DFT results

Task: estimate the r2SCAN result for YNi2Sn (P63/mmc).
Answer: electrons per atom (filled shells, Sn 5p) 3.1 and band centre from the Fermi level (filled shells, Sn 5p) -3.18 eV

Task: estimate the r2SCAN result for BaAu2Si (Pm).
Answer: electrons per atom (filled shells, Ba 5p) 6.0, band centre from the Fermi level (filled shells, Ba 5p) -14.14 eV, electrons per atom (filled shells, Au 5d) 9.7, band centre from the Fermi level (filled shells, Au 5d) -5.01 eV, electrons per atom (filled shells, Si 3p) 3.6 and band centre from the Fermi level (filled shells, Si 3p) -2.87 eV

Task: estimate the r2SCAN result for digold sulfide (#63).
Answer: electrons per atom (filled shells, Au 5d) 9.6, band centre from the valence band top (filled shells, Au 5d) -3.72 eV, electrons per atom (filled shells, S 3p) 4.6 and band centre from the valence band top (filled shells, S 3p) -4.79 eV

Task: estimate the r2SCAN result for Ga₃Sc₃Si (#44).
Answer: electrons per atom (filled shells, Sc 3d) 1.8, band centre from the Fermi level (filled shells, Sc 3d) -1.57 eV, electrons per atom (filled shells, Ga 4s) 1.1, band centre from the Fermi level (filled shells, Ga 4s) -6.92 eV, electrons per atom (filled shells, Ga 4p) 2.5 and band centre from the Fermi level (filled shells, Ga 4p) -2.84 eV